Computed values

| compound | space group | case | functional | result |
|---|---|---|---|---|
| HfZr2S | No. 86 | (211) surface plane | r2SCAN meta-GGA | work function 3.61 eV |
| HgCd4S5 | No. 160 | - | r²SCAN+rVV10 | net magnetic moment 0.00 μB per atom |
| CsKNaBP2 | No. 129 | - | r2SCAN meta-GGA | volume 30.7 Å³ per atom |
| AgMg3PdVO4(PO4)2 | No. 15 | (110) surface plane | r²SCAN+rVV10 | surface energy 0.90 J/m² |
| Ti4TaN5 | I4/m | (001) surface | r2SCAN meta-GGA | surface energy 1.46 J/m² |
| CdSnSe2 | No. 62 | - | diffusion Monte Carlo on cohesion (with LDA's fixed nodes) | cohesive energy by diffusion Monte Carlo 2.93 eV per atom |
| PrNiSn3 | Cmmm | (010) surface | RPBE | adsorption energy of H by RPBE -0.04 eV; adsorption energy of CH3 by RPBE 0.52 eV; adsorption energy of H less that of CH3 by RPBE -0.56 eV |
| V3WRe5Al | I4/mmm | (110) surface | r2SCAN meta-GGA | surface energy 3.82 J/m² |
| Hg9Cd9Zn2Te4S16 | No. 81 | - | HSE06 hybrid DFT | calculated band gap 1.03 eV |
| LaPt2Si | I41/amd | - | r2SCAN meta-GGA | formation energy -1.24 eV per atom |
| HgBe3Te4 | No. 121 | (110) surface plane | r²SCAN+rVV10 | surface energy 0.46 J/m² |
| NaSnP | No. 186 | - | r²SCAN+rVV10 | volume 25.1 Å³ per atom |